Calculated properties

compound & symmetry & system & theory & remark & top zone-centre optical mode [cm⁻¹] \\
\hline
TaV$_2$C$_3$ & P$\bar{6}$m2 & - & PBEsol & without LO-TO splitting & 706 \\
MgY$_2$Al$_7$ & P$\bar{4}$m2 & - & PBEsol & without LO-TO splitting & 419 \\
NbMo$_4$Pt$_2$Ru & P$\bar{4}$m2 & - & HSE06 & without LO-TO splitting & 272 \\
Cu$_2$ZnSnSe$_3$S & Cm & - & r²SCAN & without LO-TO splitting & 309 \\
Ti$_2$ZrNi & P4/mmm & - & HISS & without LO-TO splitting & 269 \\
Co3Ga2Al & P4/mmm & - & optB88-vdW & without LO-TO splitting & 353 \\
PSF3 & Pmn21 & at 0.5 GPa & rVV10 & without LO-TO splitting & 891 \\
LaCuZn$_2$ & R3m & - & PBEsol & without LO-TO splitting & 214 \\
CrPt$_2$Ni$_2$ & C2/m & - & SevenNet-0 (machine-learned potential) & not the ground state; without LO-TO splitting & 239 \\
IrAgCuAl & F$\bar{4}$3m & - & PBEsol & without LO-TO splitting & 283 \\
Lu$_4$Ir$_2$AgAuC$_2$ & I4/mmm & +1.12% shear, axes [100] and [001] & r²SCAN & without LO-TO splitting & 997 \\
Ca$_2$HgZnS$_4$ & R3m & - & PET-MAD-S 1.6+D3(BJ) (machine-learned potential) & without LO-TO splitting & 353 \\
Cr$_2$Mn$_3$Al & P4/mmm & at a pressure of 10 GPa & r²SCAN & without LO-TO splitting & 418 \\
Li$_3$CuCl$_4$ & R3m & - & vdW-DF2 & without LO-TO splitting & 399 \\
AgLiHgSiTe$_4$ & I$\bar{4}$ & - & PBEsol & without LO-TO splitting & 359 \\
Cs$_2$LiAlCl$_6$ & Fm$\bar{3}$m & +2.25% isotropic strain within the (111) plane & HSE06 & without LO-TO splitting & 324 \\
HfTiAg & P4/nmm & - & PBEsol & without LO-TO splitting & 281 \\
LiSc$_2$NbO$_6$ & R3 & +4.5% isotropic strain within the (0001) plane & r²SCAN & without LO-TO splitting & 696 \\
WC-type MoN & P-6m2 & +1.2% shear strain between [11-20] and [0001] & LDA & without LO-TO splitting & 543 \\
V$_6$AlGe & Amm2 & - & PET-OMat-S (machine-learned potential) & without LO-TO splitting & 391 \\
CaAgSbO$_4$ & I$\bar{4}$ & - & PBEsol & without LO-TO splitting & 708 \\
LuScAu$_2$O$_6$ & P2/m & +1.5% isotropic strain within the (100) plane & PET-MAD-S 1.6 (machine-learned potential) & without LO-TO splitting & 734 \\
chalcopyrite zinc tin arsenide & - & (001) plane strained biaxially by +1%, remaining dimensions unchanged & PBEsol & without LO-TO splitting & 229 \\
Ag$_2$GeTe$_2$S & Cmc2$_1$ & at a pressure of 1 GPa & r²SCAN & without LO-TO splitting & 322 \\
WTiSiC$_3$ & P3m1 & - & MACE-MPA-0 (machine-learned potential) & without LO-TO splitting & 722 \\
GaAlWO6 & P-31c & - & r²SCAN & without LO-TO splitting & 834 \\
NaInP$_2$Se$_3$S$_3$ & P1 & - & HSE06+D3 & without LO-TO splitting & 575 \\
MgCdGe2As4 & I-4 & +1% uniaxial strain along [100] & r²SCAN & without LO-TO splitting & 293 \\
Nb$_2$TaVC$_4$ & R$\bar{3}$m & - & MACE-MPA-0 (machine-learned potential) & without LO-TO splitting & 684 \\
HfW$_2$NbSi$_4$ & Pmm2 & - & PBEsol & without LO-TO splitting & 411 \\
ScW$_5$ & Cmmm & - & r²SCAN & without LO-TO splitting & 302 \\
AgAl$_3$P$_2$Se$_2$ & P$\bar{4}$m2 & - & PBEsol & without LO-TO splitting & 445 \\